Computed values

Q: What does binary-encounter-Bethe (BEB) theory on Hartree-Fock orbitals with an ωB97M-V threshold give for gaseous CH2BrI (name: bromoiodomethane) (remark: not checked against measurements)?
A: The total electron-impact ionization cross section at 70 eV is 11.7 Å², the total electron-impact ionization cross section at 100 eV is 10.8 Å², the total electron-impact ionization cross section at 200 eV is 8.06 Å², the total electron-impact ionization cross section at 500 eV is 4.50 Å² and the total electron-impact ionization cross section at 1000 eV is 2.67 Å².

Q: What does harmonic transition-state theory on r2SCAN+rVV10//rev-vdW-DF2 give for the surface reaction Al(CH3)2ClI_ads + Cu_ads → Al(CH3)ClI_ads + Cu(CH3)_ads on Al-terminated θ-CuAl2(001) (remark: the same calculation in rev-vdW-DF2 missed its lab check on barriers; the path may rise further; a lower minimum than the products' lies just after the saddle; only an estimate, as no saddle converged)?
A: The log10 of the backward rate constant in s⁻¹ (300 °C, per site at unit coverages) is 7.3.

Task: estimate the CCSD(T)//PBE0-D3(BJ) result for the gas-phase reaction CrO2(OiPr)2 → CrO2H(OiPr) + Me2CO (remark: not checked against measurements).
Answer: reaction enthalpy at 298 K 131.8 kJ/mol

Task: estimate the RPBE + transition-state theory with a kT/h prefactor result for oxygen vacancy (V_O) close to the interface between amorphous Al2O3 and amorphous In3GaZn2O8 (1.4 Å into the amorphous Al2O3 from interface 2, total charge 0, reaction: the O vacancy + H2 → 2 H on its cations) (remark: one path at one site in one model; not checked against measurements).
Answer: log10 of the zero-point-corrected reverse rate per second (at 125 °C) -11.9 and log10 of the zero-point-corrected reverse rate per second (at 400 °C) -1.5

Task: estimate the r2SCAN+rVV10//rev-vdW-DF2 result for the surface reaction SiCl(ads) + H(ads) → HCl(ads) + Si(ads) on Ni-terminated δ-Ni2Si(100) (lattice parameters b < a < c) (remark: the same calculation in rev-vdW-DF2 missed its lab check).
Answer: activation barrier from the separately adsorbed reactants 1.33 eV

Task: estimate the ωB97M-V//ωB97X-D3(BJ) result for gaseous AlMe3(PMe3) (name: trimethyl(trimethylphosphine)aluminium).
Answer: change in the cation's energy on relaxing from the neutral's geometry -1.01 eV

Task: estimate the scalar-relativistic ωB97M-V result for an isolated pair of neutral Ne and Hf atoms (lowest electronic state found, head-on collision, by centre-of-mass energy) (remark: not checked against measurements; lacks spin-orbit coupling, which matters here).
Answer: distance of closest approach (at 1 eV) 2.090 Å, distance of closest approach (at 3 eV) 1.769 Å, distance of closest approach (at 10 eV) 1.469 Å, distance of closest approach (at 30 eV) 1.216 Å, distance of closest approach (at 100 eV) 0.938 Å and distance of closest approach (at 300 eV) 0.714 Å

Task: estimate the r2SCAN result for an ordered alloy with Zn on 1 of 16 Si sites in Si (space group Fd-3m) (neutral Si15Zn cell of symmetry F-43m, in shear on (111) along [11-2], other stresses relaxed) (remark: not checked against measurements; earlier instabilities weren't tested).
Answer: ideal shear strength (first peak of the true stress) 8.03 GPa, engineering shear strain at the peak stress 35 % and change in the ideal shear strength from the pure host's -15.1 %